DFT results

Formula; Space group; Method; Mean distance from the Rb site to its first shell of neighbours [Å]
Rb2TlGaSe6; Cm, #8; PBEsol; 3.726
RbICl; Cm, #8; PBEsol; 3.510